Simulation summary

HSE gives ordered Al0.5Ga0.5SiO3 (space group P31m) a mean atomic volume of 11.3 Å³ per atom. GGA-PBEsol predicts that the Sn_{Ga} defect in Ga4InRhY (space group P4/mmm) (1 out of 16) has a density of states N(E) averaged over approximately EF ± 0.4 eV of 0.318 states/eV per atom.